First-principles data

Task: estimate the DFT (PBEsol) result for K4Ag2AsBi (space group Amm2) (+1.5% (001) biaxial strain).
Answer: calculated minimum direct energy gap 1.104 eV

Q: What does DFT (PBEsol) give for Hf6MoGa2 (space group P-62m)?
A: The D_calc is 12.44 g/cm3, the mean nearest-neighbor separation is 2.775 Å, the unit-cell edge length a is 7.515 Å, the unit cell dimension c is 3.566 Å and the average Mo-site bond length (6 nearest neighbors) is 2.656 Å.